DFT results

InTi4SiN2 [P-6m2] | PET-OMat-S (machine-learned potential) | bulk modulus B: 151 GPa
MoZnN2 [P6_3/mmc] | PET-MAD-S 1.6+D3(BJ) (machine-learned potential) | bulk modulus B: 287 GPa